| Formula | Symmetry | Method | Remark | Maximum zone-center phonon frequency (no LO-TO splitting) [cm-1] |
|---|---|---|---|---|
| Sc7Rh2Se2 | Imm2, No. 44 | PET-OMat-S (machine-learned potential) | without LO-TO splitting | 263 |
| TiPdGe | P-6m2 | DFT (PBEsol) | without LO-TO splitting | 257 |
| WTi3O8 | Immm, No. 71 | MACE-MPA-0 (machine-learned potential) | without LO-TO splitting | 688 |
| HfRuCoAl | F-43m, No. 216 | DFT (PBEsol) | without LO-TO splitting | 298 |